{"compound": "Im-3m Na(111) on P63/mmc Ti(10-11), fit 4", "method": "r²SCAN+rVV10", "W_sep [J/m2]": 1.37, "minimum atom–atom distance between film and substrate [Å]": 2.96, "contact potential difference Φ(Na) − Φ(Ti) [eV]": -1.36}
{"compound": "half-Heusler LiZnP(110)/tetragonal Pr2O2Te(103) junction", "method": "r²SCAN+rVV10", "W_sep [J/m2]": 0.822, "minimum atom–atom distance between film and substrate [Å]": 1.84, "potential step due to the interface dipole [eV]": 0.442}
{"compound": "Fm-3m CsH(100) on Pm-3m BaSnO3(110), fit 2", "method": "r²SCAN+rVV10 with HSE06 band edges", "VBM of CsH relative to BaSnO3 [eV]": 2.23, "CBM of CsH relative to BaSnO3 [eV]": 2.86}
{"compound": "tetragonal NbO2(100)/hexagonal AgCoO2(10-12) junction", "method": "r²SCAN+rVV10", "W_sep [J/m2]": 2.08, "minimum atom–atom distance between film and substrate [Å]": 1.87, "potential step due to the interface dipole [eV]": -0.737}
{"compound": "tetragonal Ga2Te5(121)/orthorhombic SrN6(001) heterojunction", "method": "r²SCAN+rVV10 with HSE06 band edges", "VBM of Ga2Te5 relative to SrN6 [eV]": 2.65, "CBM of Ga2Te5 relative to SrN6 [eV]": -0.769}
{"compound": "NASICON-type KHf2P3O12(01-12) surface", "system": "against: SiC", "method": "DFT (r2SCAN)", "E_vac − E_VBM (semilocal DFT) [eV]": 7.74, "electron affinity (semilocal DFT) [eV]": 1.95}
{"compound": "cubic Nb3Sn(100)/fcc Cu(100) junction, fit 3", "method": "r²SCAN+rVV10", "W_sep [J/m2]": 3.29, "minimum atom–atom distance between film and substrate [Å]": 2.60, "contact potential difference Φ(Nb3Sn) − Φ(Cu) [eV]": -0.396}
{"compound": "orthorhombic MgTe2O5(110)/hexagonal InN(11-20) junction, fit 2", "method": "r²SCAN+rVV10", "W_sep [J/m2]": 1.27, "minimum atom–atom distance between film and substrate [Å]": 2.08, "potential step due to the interface dipole [eV]": 1.03}
{"compound": "LaPtGe2", "space_group": "Immm", "system": "(103) surface", "method": "DFT (r2SCAN)", "vacuum work function [eV]": 3.58}
{"compound": "Ge/ZnS0.25Se0.625Te0.125, strained to Ge (110)", "method": "HSE06 + spin-orbit coupling", "remark": "this method failed a lab check: barrier for electrons", "CBM of ZnS0.25Se0.625Te0.125 relative to Ge [eV]": 0.0453}
{"compound": "tetragonal K2MgH4(001)/cubic CaTe(100) junction", "method": "r²SCAN+rVV10", "W_sep [J/m2]": 0.251, "minimum atom–atom distance between film and substrate [Å]": 2.29, "potential step due to the interface dipole [eV]": -1.27}
{"compound": "2D heterostructure WSTe/ZrSSe", "method": "r²SCAN+rVV10", "remark": "unreliable, as it has next to no gap", "binding energy between the layers [meV Å⁻²]": 16.9, "d_int [Å]": 3.67, "interface dipole barrier [eV]": -0.686}